Simulation summary

Calculations on Sc2GeSiO7 in Cm, monoclinic ((001) in-plane biaxial strain of +0.8%) with PBEsol yield a longest Si bond length in the first coordination shell of 1.659 angstrom and an out-of-plane strain normal to (001) of -0.825 %.
Calculations on Sn9Si3O16 in C222, orthorhombic ((001) in-plane biaxial strain of -3%) with r2SCAN yield a longest Si bond length in the first coordination shell of 1.882 angstrom and an out-of-plane strain normal to (001) of 1.260 %.
Calculations on TiSi in Cmmm, orthorhombic (+1% [001] uniaxial strain) with PBE yield a longest Si bond length in the first coordination shell of 2.844 angstrom and a mean lateral strain ε_lat of -0.433 %.
Calculations on SnSiO4 in P2, monoclinic (+1.5% [100] uniaxial strain) with PBEsol yield a longest Si bond length in the first coordination shell of 1.651 angstrom and a mean lateral strain ε_lat of -0.607 %.
With PBE, we obtain for MnP-type PtSi ((001) in-plane biaxial strain of +2.4%) a longest Si bond length in the first coordination shell of 2.957 angstrom and an out-of-plane strain normal to (001) of -2.133 %.
With PBEsol, we obtain for SiSn in Cm, monoclinic ((010) in-plane biaxial strain of +1%) a longest Si bond length in the first coordination shell of 2.713 angstrom and an out-of-plane strain normal to (010) of -0.632 %.
Calculations on SiGe in Ama2, orthorhombic (+2% [010] uniaxial strain) with PBEsol yield a longest Si bond length in the first coordination shell of 2.434 angstrom and a mean lateral strain ε_lat of -0.540 %.
With PBE, we obtain for orthorhombic tridymite (SiO2) in C2221, orthorhombic (+1% [001] uniaxial strain) a longest Si bond length in the first coordination shell of 1.624 angstrom.
Calculations on IrMoSiGe in Pmm2, orthorhombic (external pressure of 3 GPa) with r2SCAN yield a longest Si bond length in the first coordination shell of 3.072 angstrom and a relative change in volume ΔV/V_0 of -1.228 %.
With r2SCAN, we obtain for Pt2Ni2SiGe3 in Pm (+3% biaxial strain in the (010) plane) a longest Si bond length in the first coordination shell of 2.893 angstrom and an out-of-plane strain normal to (010) of -3.433 %.
With PBEsol, we obtain for PbSiGe2 in Pmm2 (+0.8% uniaxial strain along [100]) a longest Si bond length in the first coordination shell of 2.638 angstrom and a mean lateral strain ε_lat of -0.206 %.
Calculations on GeSi2O6 in C2 (-0.5% biaxial strain in the (001) plane) with r2SCAN yield a longest Si bond length in the first coordination shell of 1.624 angstrom and an out-of-plane strain normal to (001) of 0.179 %.